Calculated properties

Calculations on hexagonal SrCN3H3 (P6_3/m) with PBE yield a ρ of 2.57 g cm⁻³, a formation energy with respect to competing phases of 60 meV per atom and an E_coh of 4.54 eV atom⁻¹. With PBE, we obtain for tetragonal Na-Pt compound Na2Pt (I4/mcm) a ρ of 5.66 g cm⁻³, an E_coh of 2.74 eV atom⁻¹ and a DOS at EF of 0.41 per eV per atom. With r2SCAN, we obtain for USeS (Pnma) a ρ of 8.66 g cm⁻³, a formation energy with respect to competing phases of -28 meV per atom, an E_coh of 5.38 eV atom⁻¹ and a DOS at EF of 0.02 per eV per atom. With r2SCAN, we obtain for monoclinic Li5MoAs3 (lithium molybdenum arsenide) (C2/m) a ρ of 3.61 g cm⁻³, a formation energy with respect to competing phases of 50 meV per atom, an E_coh of 3.10 eV atom⁻¹ and a DOS at EF of 0.18 per eV per atom. Calculations on hexagonal TaV2N2 (tantalum vanadium nitride) (P6_3/mmc) with r2SCAN yield a ρ of 9.58 g cm⁻³, a formation energy with respect to competing phases of 160 meV per atom, an E_coh of 6.42 eV atom⁻¹ and a DOS at EF of 0.35 per eV per atom. When NbSe2 (P63/mmc) is measured, the density is 6.3 g/cm³ (2H). Calculations on 2H-niobium diselenide (P6_3/mmc) with vdW-DF-cx yield a ρ of 6.41 g cm⁻³, a formation energy with respect to competing phases of 13 meV per atom and a DOS at EF of 0.99 per eV per atom. Calculations on IrGaGe (P4/nmm) (no spin) with r2SCAN yield a ρ of 11.44 g cm⁻³, an E_coh of 4.84 eV atom⁻¹ and a DOS at EF of 0.39 per eV per atom. Calculations on tetragonal CsMo2F7 (cesium molybdenum fluoride) (P4/mmm) with r2SCAN+U yield a ρ of 4.11 g cm⁻³ and a formation energy with respect to competing phases of 15 meV per atom. Calculations on rhombohedral Sr2PbCdCl8 (strontium lead cadmium chloride) (R-3m) with vdW-DF3-opt2 yield a ρ of 3.76 g cm⁻³. With PBE+U, we obtain for CaMn6O10 (C2) a ρ of 4.10 g cm⁻³. With r2SCAN, we obtain for NaTaF6 (Fm-3m) a ρ of 3.62 g cm⁻³, a formation energy with respect to competing phases of -67 meV per atom and an E_coh of 5.26 eV atom⁻¹. With r2SCAN+D4, we obtain for orthorhombic PSI2Br (Pnma) a ρ of 3.48 g cm⁻³ and a formation energy with respect to competing phases of 11 meV per atom. With r2SCAN, we obtain for tetragonal CeOsGe (cerium osmium germanide) (P4/nmm) a ρ of 10.59 g cm⁻³, a formation energy with respect to competing phases of 52 meV per atom, an E_coh of 5.87 eV atom⁻¹ and a DOS at EF of 1.02 per eV per atom. In experiments on RbHSO4 (monoclinic, P21/c), the density is 2.9 g/cm³ (298 K). Calculations on triclinic rubidium hydrogen sulfate (P1) with rev-vdW-DF2 yield a ρ of 2.95 g cm⁻³ and a formation energy with respect to competing phases of 10 meV per atom. With r2SCAN+rVV10, we obtain for hexagonal IrTeCl (P6_3mc) a ρ of 8.26 g cm⁻³, a formation energy with respect to competing phases of 57 meV per atom and an E_coh of 4.26 eV atom⁻¹. Calculations on Tl2CuMnCl6 (Pbam) with r2SCAN+rVV10 yield a ρ of 5.27 g cm⁻³, a formation energy with respect to competing phases of -6 meV per atom, an E_coh of 3.28 eV atom⁻¹ and a DOS at EF of 0.08 per eV per atom. Calculations on orthorhombic Sc3Co2Ge3 (scandium cobalt germanide) (Cmcm) with PBE yield a ρ of 5.89 g cm⁻³, a formation energy with respect to competing phases of 14 meV per atom, an E_coh of 4.94 eV atom⁻¹ and a DOS at EF of 0.55 per eV per atom. Calculations on monoclinic Cr(SeO3)2 (P2_1/c) with r2SCAN+rVV10 yield a ρ of 4.40 g cm⁻³, a formation energy with respect to competing phases of 29 meV per atom and an E_coh of 4.15 eV atom⁻¹. Calculations on rhombohedral KInI2 (potassium indium iodide) (R-3m) with r2SCAN+rVV10 yield a ρ of 3.99 g cm⁻³, a formation energy with respect to competing phases of 44 meV per atom and an E_coh of 2.68 eV atom⁻¹. With r2SCAN, we obtain for monoclinic K2Mo3S13 (potassium molybdenum sulfide) (Cm) a ρ of 2.76 g cm⁻³, a formation energy with respect to competing phases of 70 meV per atom and an E_coh of 3.85 eV atom⁻¹. Calculations on SrCoGeO4 (Cc) with r2SCAN+U yield a ρ of 4.67 g cm⁻³ and a formation energy with respect to competing phases of 33 meV per atom. Calculations on Ti2Fe2Co2InSn (R-3m) with r2SCAN yield a ρ of 8.16 g cm⁻³, an E_coh of 4.41 eV atom⁻¹ and a DOS at EF of 0.475 per eV per atom. In experiments on V2O2(OH)3 (häggite, C2/m), the density is 3.53 g/cm³ (from X-ray cell). With r2SCAN+rVV10, we obtain for monoclinic V2O2(OH)3 (Cm) a ρ of 3.63 g cm⁻³, a formation energy with respect to competing phases of 0 meV per atom and an E_coh of 5.09 eV atom⁻¹. Experimentally, Na2BeF4 (Pnma) has a density of 2.47 g/cm³. Calculations on orthorhombic sodium tetrafluoroberyllate (Fddd) with PBE yield a ρ of 2.47 g cm⁻³, a formation energy with respect to competing phases of 9 meV per atom and an E_coh of 4.51 eV atom⁻¹.